DFT results

Rh₆CuZn₅ (Immm) by r²SCAN -> C11 326 GPa, C12 169 GPa, C13 98.6 GPa, C22 255 GPa, C23 169 GPa, C33 326 GPa
Y6GaP2S3 (C2/m) by r²SCAN -> Y–P nearest-neighbor distance 2.77 angstrom, Y–S nearest-neighbor distance 2.80 angstrom, Y–Ga nearest-neighbor distance 2.82 angstrom